DFT results

Task: estimate the PBEsol on rescaled r²SCAN geometries result for a self-supporting film (orientation (010), thickness 1.73 nm) of zirconium disilicide (Cmcm, No. 63) (11 atomic layers, both faces Si-terminated and cut 2.14 Å above the next Zr layer) (remark: this method missed its lab check on elements' work functions).
Answer: work function 5.31 eV

Task: estimate the PBEsol on rescaled r²SCAN geometries result for a free-standing 1.12 nm thick (110) film of Mo3Si (Pm-3n) (13 atomic layers, both faces Si-terminated) (remark: this method missed its lab check on elements' work functions).
Answer: work function 4.60 eV

Task: estimate the r²SCAN result for an isolated [110] wire in vacuum, 0.45 nm in diameter, of OsAl (Pm-3m, No. 221) (5 atoms per repeat, as Al3Os2) (remark: this method missed its lab check on elements' work functions; partly reconstructed from the ideal cut; magnetic here, unlike the bulk, perhaps spuriously).
Answer: work function 4.13 eV

Task: estimate the PBEsol on rescaled r²SCAN geometries result for an isolated [2-1-10] wire in vacuum, 1.08 nm in diameter, of niobium disilicide (P6222, No. 180) (30 atoms per repeat, as Nb10Si20) (remark: this method missed its lab check on elements' work functions; partly reconstructed from the ideal cut).
Answer: work function 4.33 eV